First-principles data

With HSE06, we obtain for Mn substituting for Sn (MnSn) in rutile tin(IV) oxide (charge +1, spin 2, about C2v symmetry, nucleus: Mn with 6 O at 1.85 to 2.05 Å, part of the defect and with the most spin) (remark: transition-metal guests' couplings missed their lab check; the orbital term is left out, and may be large) a smallest-magnitude principal value of the ⁵⁵Mn hyperfine tensor of -92.0 MHz, a ⁵⁵Mn principal HFCC Aii (intermediate in magnitude) of -104 MHz, an A(⁵⁵Mn) principal value of largest magnitude of -105 MHz and a core-polarization contribution to the ⁵⁵Mn isotropic hyperfine constant of -192 MHz.